DFT results

[LDA] (001) Ba2PN3 surface (space group P-1, No. 2), 18.8 Å thick: CBM depth below vacuum = 1.24 eV
[LDA] MoTi2ZrN2 (space group P2/m, No. 10): density of states within about 0.4 eV of the Fermi energy = 0.521 states/eV per atom
[PBEsol] TaPt2, (001) film, about 8 Å thick ({11-20} on the underlying hexagonal axes): density of states within about 0.2 eV of the Fermi energy = 0.511 states/eV per atom
[SevenNet-0 (machine-learned potential)] RuRb2Cl5Br (space group I4mm, No. 107): elastic stiffness coefficient c44 = 4.41 GPa, ν_VRH = 0.349, speed of sound (longitudinal, polycrystalline) = 2.129 km/s, transverse elastic wave velocity in the polycrystal = 1.024 km/s, Debye temperature from elastic constants = 110.2 K